DFT results

Crystal; Space group; Method; Remark; Result
Ba3Ca2Au4Zn2; P-3m1, No. 164; r2SCAN; -; "reflectance (450 nm) 58 %; reflectance (550 nm) 72 %; reflectance (633 nm) 70 %; reflectance (650 nm) 70 %"
Ca3LaIr8; P3m1; r2SCAN; metallic, and in good metals electrons carry most of the heat; "bulk over shear modulus 2.49; longitudinal sound speed 4.53 km/s; transverse sound speed 2.32 km/s; mean sound speed 2.59 km/s; Debye temperature 294 K; minimum lattice thermal conductivity 0.74 W/(m K)"
MgTi4S8; C2/m; r2SCAN; -; volume 19.3 Å³/atom
ZrNbMoIr; F-43m, No. 216; r2SCAN; -; formation energy -0.49 eV/atom